Crystal  Space group  Case  measured  Method  Result
K2TaNbO6  Amm2  +1.5% biaxial strain in the (001) plane, other dimensions held  KTa0.5Nb0.5O3 (alloy): refractive index = 2.275 (film, at 488 nm)  DFT-PBEsol  lowest ω_opt(Γ) (< 0 if imaginary) -216.1 cm⁻¹; direction-averaged optical dielectric constant 5.878; polarization-averaged long-wavelength refractive index 2.425
CoNiCu2  P3m1  -1% biaxial strain in the (0001) plane  -  DFT-PBE  density of states N(E) averaged over approximately EF ± 0.2 eV 0.936 states/eV per atom; mean Fermi speed 3.120 10⁵ m/s; spin polarization near EF -64.47 %; maximum site-projected spin moment 1.648 μB; strain energy per atom 2.642 meV atom⁻¹; mean in-plane normal stress in the tension-positive convention -3.747 GPa